HfPt6Ga (space group P4/mmm) / DFT-r2SCAN / shortest Pt–Ga distance 2.78 Å / Pt–Pt nearest-neighbor distance 2.78 Å / shortest Hf–Pt distance 2.81 Å